Computed values

At the r²SCAN+rVV10 level, La5P4Te (Immm, No. 71) shows an elastic constant (C44) of 30.3 GPa, an elastic constant (C55) of 73.8 GPa and an elastic constant (C66) of 31.1 GPa. According to r²SCAN+rVV10, C4H5N (Pnma, No. 62) has a distance to the next valence band of 0.00 eV.